{"formula": "Ba₂Ge₂Bi", "sg": "P4/mbm", "xc": "r2SCAN+rVV10", "Drude plasma energy ħΩ_p [eV]": 2.90, "√⟨v_F²⟩ [×10⁵ m/s]": 5.50, "product of electrical resistivity ρ and carrier mean free path λ [×10⁻¹⁶ Ω m²]": 34.2, "lowest plasma frequency ω_p [eV]": 2.76, "largest principal plasma frequency [eV]": 3.17, "ρ × λ (best axis) [×10⁻¹⁶ Ω m²]": 24.4}